Simulation summary

Calculations on the reaction O-H* + Hf(MeCp)2Me(OMe) → O-Hf(MeCp)2(OMe)* + CH4 (Hf(MeCp)2Me(OMe) = methoxo(methyl)bis(methylcyclopentadienyl)hafnium) on dried amorphous SiO2 with 1.4 × 10¹⁴ free OH/cm² and strained, exposed surface Si (1.45 nm² cell) with rev-vdW-DF2//r²SCAN+rVV10 (remark: not checked against measurements; one patch of a glass that a learned potential made; the slab has a lower form) yield an adsorbed-product state energy with respect to the isolated reactants of -2.49 eV, an energy of the separated products relative to the separated reactants of -2.39 eV, a ΔE_rxn (separated reactants → separated products, surface annealed) of -2.54 eV and a desorption energy of the gaseous by-product of 0.11 eV.

With r²SCAN+rVV10, we obtain for the reaction Ru(chd)(C6H5)* + H2 → Ru(C6H5)(H2)* + chd (with the co-reactant's H-H bond parted) on Cu2O(100) with 5.6 bridging OH per nm² (a model of copper's native oxide), carrying the product of Ru(C6H6)(chd) → C12H13Ru* + H* (by C-H scission, and then H2O leaves to the gas, taking the surface's OH with it) (1.43 nm² cell) (remark: the precursor's own reaction is doubtful) a final-state (FS) bond length of the new Ru–H bond of 1.60 Å.